First-principles data

Crystal  Space group  System  Theory  Remark  Result
reaction RuCp2* + O* → Ru(Cp)* + cyclo[CH(O)CHCHCHCH]* on Ru(0001) precovered with 5.0 O per nm²  -  slab area 1.59 × 10⁻¹⁴ cm² per cell  optB88-vdW//rev-vdW-DF2  the same calculation in rev-vdW-DF2 missed its lab check on clean surfaces' barriers; a lower path, on which other bonds change too, may exist; the barrier may be too low, as DFT didn't follow the whole path; the clean surface's value is doubtful; only an estimate, as no saddle converged; the clean surface's cell may differ in width  energy of the transition state less that on the clean surface, both relative to the gas 1.13 eV
neutral Sr atom interacting with a neutral Sb atom in vacuum  -  lowest-lying state found, measured from the free-atom dissociation limit  scalar-relativistic CCSD(T)  not checked against measurements  interaction energy (2.6 Å apart) -0.011 eV
amorphous Y₂Si₂O₇ network  -  reaction Y-O + HF → Y-F + H-O of one molecule with one Y-O bond, one typical reaction site, bond length 2.44 Å, first shell of the attacked Y: 7 O, of the leaving O: 1 Si and 2 Y at 102° and 136° to the bond  r2SCAN+rVV10  this method missed its lab check on reaction energies; a learned potential made the glass; other bonds change too; the search is unsure in glasses with a metal; the molecule falls apart with no barrier  free energy of reaction (each gas at 1 bar, 25 °C) -0.15 eV; free energy of reaction (each gas at 1 bar, 400 °C) 0.42 eV; free energy of reaction (each gas at 1 bar, 900 °C) 1.16 eV
clean (110) facet of Mo  -  reaction MoO2Cl2 → MoO2Cl* + Cl* at a full inhibitor layer of isopropanol (bound by iPrOH → C3H7O* + ½ H2; 3.9 per nm²), surface cell area 1.54 nm², p = 10 Pa  transition-state theory on r2SCAN+rVV10  not checked against measurements; an upper limit; the inhibitors move aside, over an unknown barrier; with estimated vibrations  log10 of the reaction probability per collision (400 °C) 0.0
gas-phase dissociative ionization e⁻ + Me-amd → CH3NCNCH3⁺ + CH3 + 2 e⁻  -  parent molecule: the neutral radical of the N,N'-dimethylacetamidinato ligand  r2SCAN-D4//ωB97X-D3(BJ)  not checked against measurements  thermochemical threshold energy at 0 K 9.51 eV
bare NiAl(110)  -  surface Ni atom (bonded to 6 Al and 4 Ni, and to Zr of the adsorbate; 0.1 Å below the adsorbate-free surface's top heavy atom) beside intact adsorbed Zr(NMe2)4, coverage 1.08 per nm²  PBEsol ΔSCF on r2SCAN+rVV10 geometries  its lab check passed, but had no case like this  core-level Ni 2p3/2 binding energy (from the Fermi level, calibrated to one measured line) 852.96 eV; core-level Ni 2p3/2 binding-energy shift (relative to the substrate's own line) 0.09 eV
gas-phase silylation RuCp2 + SiH4 → Ru(SiH3)Cp + CpH  -  -  r2SCAN-D4//ωB97X-D3(BJ)  not checked against measurements  transition-state enthalpy at 298 K (relative to the separated reactants, singlet path, step 2 of 2) 137.0 kJ/mol
F-terminated α-cristobalite SiO₂(101) (4.9 F nm⁻²)  -  etch step (*O)3SiF + CHF3(g) → (*O)2SiF2 + *OCHF2 (CHF3 breaking the Si-O back bond), simulation box with 1.63 nm² in-plane area  transition-state theory on HSE06-D3(BJ)//r2SCAN+rVV10  r2SCAN+rVV10 missed its lab check on barriers  log10 of the rate of crossing the barrier in s⁻¹ (from the gas at 1 Torr, per free site, 25 °C) -47.1; log10 of the rate of crossing the barrier in s⁻¹ (from the gas at 1 Torr, per free site, 250 °C) -26.0; log10 of the rate of crossing the barrier in s⁻¹ (from the gas at 1 Torr, per free site, 600 °C) -14.6; log10 of the rate constant of crossing the barrier in s⁻¹ (from the adsorbed state, 25 °C) -39.3; log10 of the rate constant of crossing the barrier in s⁻¹ (from the adsorbed state, 250 °C) -17.4
pristine monoclinic ZrO₂(1̄11)  -  reaction Zr* + SiCl4(g) → [1 Si in Zr's place]* + ZrCl4(g) at a top Zr atom (originally bonded to 6 O), periodic surface cell, 1.33 nm² in area  ωB97M-V//r2SCAN+rVV10  not checked against measurements  reaction energy of the conversion 1.10 eV
substitutional F on the O site in amorphous In-Zn-O (In:Zn = 1:3)  -  O site, d(O–Zn) = 1.97, 1.99, 2.06 Å and d(O–In) = 2.22 Å in the defect-free cell  DD-PBE0  a learned potential made the glass; not checked against measurements; one site in one model  transition level below conduction band (+1/-1) -1.52 eV
a free-standing (011) film of 5 cation layers cut from non-polar orthorhombic (Pbcn) Hf0.5Zr0.5O2  -  indexed on a 4.9 × 5.7 × 5.2 Å cell, Hf and Zr in alternate planes, bare  one-shot HSE06 on r2SCAN+rVV10 orbitals and geometries  not checked against measurements; it may have no barrier to the lower form; only metastable; the k-mesh can miss a band edge  ionisation energy (face with the higher vacuum level) 7.50 eV; ionisation energy (face with the lower vacuum level) 7.21 eV; electron affinity (face with the higher vacuum level) 1.89 eV; electron affinity (face with the lower vacuum level) 1.60 eV; calculated band gap (counting any surface states) 5.61 eV
β-Si₃N₄(0001) surface terminated with 6.0 NH₂ and 6.0 NH per nm²  -  band of the rock of NH2 bonded to Si (one mode per cell) at the reacting site before the step N-H* + SiH3(NiPr2) → N-SiH3* + HNiPr2, computational cell 1.5 nm² in area  GGA-PBEsol  such values missed their lab check in r2SCAN+rVV10; less sure, as it couples to atoms that were held  harmonic wavenumber 849 cm-1
orthorhombic LuNiGa₂  Cmcm  DFT-r2SCAN optimised structure, a0 < c0 < b0  GGA-PBEsol  -  product ρλ of resistivity and mean free path (constant mean free path, along a) 11.7 ×10⁻¹⁶ Ω m²; product ρλ of resistivity and mean free path (constant mean free path, along b) 19.6 ×10⁻¹⁶ Ω m²; product ρλ of resistivity and mean free path (constant mean free path, along c) 22.6 ×10⁻¹⁶ Ω m²; product ρλ of resistivity and mean free path (constant mean free path, from the conductivity's mean over directions) 16.6 ×10⁻¹⁶ Ω m²
oxygen vacancy point defect sitting on the 180° wall between ferroelectric domains, wall plane (100), in the tetragonal phase of PbTiO₃  -  SrTiO₃-clamped a and b axes, net charge +2 on the defect, crystal coordinates (0, 0.5, 0.5) in the non-polar parent cell, defect density on the wall 1 per 65 Å², wall moving as a whole flat front  HSE06 on r2SCAN+rVV10 geometries  not checked against measurements; may not be converged with the cell's length  barrier for the same area of wall without the defect 0.402 eV
HfO2  Pca21  Si on Hf's site next to interstitial H, in its lowest form at each charge  HSE  not checked against measurements  transition level above valence band (+1/-1) 3.66 eV; pressure coefficient of the transition level's height above the valence band (+1/-1) 27 meV/GPa; pressure coefficient of the transition level's depth below the conduction band (+1/-1) -18 meV/GPa
gas-phase reaction between MoO₂Br₂ and SiH₂ yielding the insertion product MoO₂(SiH₂Br)Br  -  -  ωB97X-D3(BJ)  a species has a lower, rearranged form  Mo-Br distance (broken bond, in the product) 3.65 Å; Mo-Br Mayer bond order (broken bond, in the product) 0.07; Mo-Si distance (new bond in the product) 2.54 Å; Mo-Si Mayer bond order (new bond in the product) 0.91; Si-Br distance (new bond in the product) 2.22 Å; Si-Br Mayer bond order (new bond in the product) 1.12
a-InZnO (In:Zn = 1:5)  -  Zn atom (bonded to 4 O; 3.30 Å from the defect) at an O vacancy holding two H (charge +2; as one H on metal and a hydroxyl; the missing O was bonded to 1 In and 3 Zn; nearest metals Zn at 1.9 Å, Zn at 2.2 Å, In at 2.3 Å, Zn at 2.8 Å and Zn at 3.1 Å)  LAK on r2SCAN geometries  such values missed their lab check; a learned potential made the glass  quadrupole coupling C_Q of ⁶⁷Zn 25.9 MHz
wurtzite AlN with Zn on 4.17% of the cation sites and Hf on 4.17% of the cation sites  -  stress-free, one quasi-random Al44Zn2Hf2N48 cell, lowest unconstrained path found for polarization reversal in 48 formula units  r²SCAN  not checked against measurements  switching barrier 81.0 meV per formula unit
amorphous Ga-Zn oxide (Ga:Zn = 1:5)  -  defect-free, quenched sample 1  r2SCAN ΔSCF  such values missed their lab check; a learned potential made the glass  change in the mean binding-energy difference O 1s less Ga 2p (relative to crystalline β-Ga2O3) -0.06 eV; change in the mean binding-energy difference O 1s less Zn 2p (relative to crystalline ZnO) -0.13 eV
gaseous AuMe(C2H4)  -  name: (ethylene)(methyl)gold  ωB97M-V//ωB97X-D3(BJ)  not checked against measurements  vertical ionization energy 8.68 eV; adiabatic ionization energy 8.48 eV; adiabatic electron affinity 0.08 eV; anion vertical detachment energy 1.30 eV
amorphous 1:2:1 indium-gallium-zinc oxide  -  O atom (neighbours Ga at 1.92 Å (which has 4 O), Zn at 1.99 Å (4 O), Ga at 2.06 Å (3 O), In at 2.39 Å (6 O); 3.6 Å from the defect) at an O vacancy (charge 0; the missing O was bonded to 3 Ga; nearest metals Ga at 1.6 Å, Ga at 1.8 Å, Ga at 2.4 Å, Zn at 2.7 Å and Ga at 3.5 Å), 1 eV broadening applied, energy calibrant: measured ZnO peak  r2SCAN with a full core hole  such values missed their lab check; a learned potential made the glass  onset of the O K-edge absorption (where the cross-section reaches 0.25 Mb) 532.70 eV; centroid of the O K-edge absorption (over 528 to 548 eV) 538.01 eV; peak energy of the O K-edge absorption (1st of 2 peaks) 534.3 eV; peak energy of the O K-edge absorption (2nd of 2 peaks) 537.4 eV
reaction Rh(CH3C(O)CHC(CH2)O)(acac)2* → Rh(acac)2* + CH3C(O)CHC(CH2)O* on Si-terminated MnP-type RhSi(011) (axes b < a < c)  -  acac: acetylacetonate  optB88-vdW//rev-vdW-DF2  the same calculation in rev-vdW-DF2 missed its lab check; the barrier may be too low, as DFT didn't follow the whole path; the saddle is mainly another motion than the bond's breaking  activation barrier from the adsorbed reactant 1.20 eV
amorphous InGaZnO4 (cooled at 270 K/ps)  -  In atom (neighbours O at 2.07, 2.11, 2.11, 2.14 and 2.21 Å; nearest metal Ga at 3.08 Å), defect-free, quenched sample 7  r²SCAN  not checked against measurements; a learned potential made the glass  initial-state In 1s binding-energy shift (relative to its element's mean in the defect-free film) 0.07 eV
the gas-phase dissociative electron attachment e⁻ + SiCl3(dmae) → SiCl3⁻ + dmae  -  dmae: 2-dimethylaminoethoxo  PBE0-D3(BJ)//ωB97X-D3(BJ)  not checked against measurements  thermochemical threshold energy at 0 K 1.91 eV
reaction CoCp(CO)2(g) + AlI3(g) + 5/2 H2(g) → CoAl(s) + CH3CHCH2(g) + C2H4(g) + 2 CO(g) + 3/2 I2(g)  -  -  RPBE//rev-vdW-DF2  this method missed its lab check, putting depositions too far uphill  electronic reaction energy 2.12 eV; reaction free energy with each gas at 1 bar (200 °C) 1.46 eV; reaction free energy with each gas at 1 bar (300 °C) 1.27 eV; reaction free energy with each gas at 1 bar (400 °C) 1.09 eV
gaseous CH3CH(CH3)NCHCHO  -  at 10 Pa with 100 Pa N₂ as the bath gas  unimolecular rate theory on ωB97M-V//PBE0-D3(BJ)  this method missed its lab check on main-group rates; faster routes may be missing  log10 of an upper bound on the total one-step unimolecular decomposition rate in s⁻¹ (100 °C) -21.7; log10 of an upper bound on the total one-step unimolecular decomposition rate in s⁻¹ (200 °C) -13.0; log10 of an upper bound on the total one-step unimolecular decomposition rate in s⁻¹ (300 °C) -7.4; log10 of an upper bound on the total one-step unimolecular decomposition rate in s⁻¹ (400 °C) -3.4; temperature at which an upper bound on the total one-step unimolecular decomposition rate reaches 0.01 s⁻¹ 445 °C
MgAuGa  P-62m  r2SCAN structure  HSE06 + Boltzmann transport with a constant mean free path  the same calculation in r2SCAN missed its lab check; the mean Hall coefficient's sign depends on the scattering that is assumed  ordinary weak-field Hall coefficient at 295 K (negative if electron-like) (field along a) -0.258 ×10⁻¹⁰ m³/C; ordinary weak-field Hall coefficient at 295 K (negative if electron-like) (field along c) 0.215 ×10⁻¹⁰ m³/C; ordinary weak-field Hall coefficient at 295 K (negative if electron-like) (averaged over directions) -0.100 ×10⁻¹⁰ m³/C
Co(NO) adsorbed on Co(0001)  -  -  rev-vdW-DF2  this method missed its lab check; a ligand is bound by another atom than usual  formation energy (against Co(s), NH3(g), H2O(g) and H2(g)) 2.64 eV
tetragonal HfSiO₄  I4₁/amd  Y_{Hf}, lowest-energy configuration for each charge state  HSEsol  the supercell may bias an open shell's anisotropy; not checked against measurements  slope of the formation energy with tensile biaxial strain in the (001) plane (charge 0) -160 meV/%; slope of the formation energy with tensile strain under uniaxial stress along [100] (charge 0, minimum over orientations) -81 meV/%; slope of the formation energy with tensile strain under uniaxial stress along [100] (charge 0, maximum over orientations) -70 meV/%
an O vacancy in amorphous In-Zn oxide (In:Zn = 2:1)  -  168-atom sample no. 1  HSE  a learned potential made the glass; not checked against measurements; the RPA puts such levels lower in energy  transition level below conduction band (+2/0, between each charge's most stable site) -0.39 eV
bond-breaking attack by water, assisted by H2NCH2CH2NH2, on the Si–C bond of the low-k SiOCH model cluster Si(OH)₃–CH₃ in the aqueous phase  -  microsolvated by 3 extra waters, 1 mol/L etchant, associative route  ωB97M-V/C-PCM//B3LYP-D4  this method missed its lab check  Gibbs energy of the reactant complex relative to the separated reactants (25 °C) 12.0 kJ/mol; Gibbs energy of the first transition state relative to the separated reactants (Si-O forms and H transfer, 25 °C) 56.9 kJ/mol; Gibbs energy of the intermediate relative to the separated reactants (adduct, 25 °C) 54.3 kJ/mol; Gibbs energy of the second transition state relative to the separated reactants (Si-C breaks and H transfer, 25 °C) 150.0 kJ/mol; Gibbs energy of the product complex relative to the separated reactants (25 °C) -81.7 kJ/mol
Ni_6/β-Mo₂N(001) (bare surface)  -  lowest-energy isomer identified, without surface reaction  RPBE  the same calculation in r2SCAN+rVV10 missed its lab check; rests on an intact structure that is metastable against reacting with the surface  energy to split into adsorbed clusters of 3 and 3 atoms 0.05 eV